Formula & System & Theory & Remark & Vacuum-level shift on going from the negatively to the positively polarised face [eV] \\
\hline
vacuum-separated Hf$_{0.5}$Zr$_{0.5}$O$_2$ (011) slab containing 8 cation planes and constructed from the non-centrosymmetric orthorhombic structure (space group Pca2_1) & P ∥ c, alternating Hf/Zr planes, unpassivated & r2SCAN on r2SCAN+rVV10 geometries & not checked against measurements; it may have no barrier to the lower form; only metastable & -1.74 \\
vacuum-separated ZrO$_2$ (101) slab containing 8 cation planes and constructed from the non-centrosymmetric orthorhombic structure (space group Pca2_1) & c-axis polarization, 1 × (−3 O, +2 N) per face per 37 Å² cell, faces named after the as-cut polarization & r2SCAN on r2SCAN+rVV10 geometries & not checked against measurements; the film left that phase as it relaxed, and what it became depends on the search & 0.01 \\